At the PBE0-D3(BJ)//ωB97X-D3(BJ) level, an intermediate of the gas-phase ligand exchange Rh(hfac)(CO)2 + AlH(CH3)2 → RhH(CO)2 + Al(hfac)(CH3)2 (singlet, with both the old and the new bonds; hfac: hexafluoroacetylacetonate) (remark: not checked against measurements) shows a ΔH_298 with respect to the isolated reactants of -135.9 kJ mol⁻¹.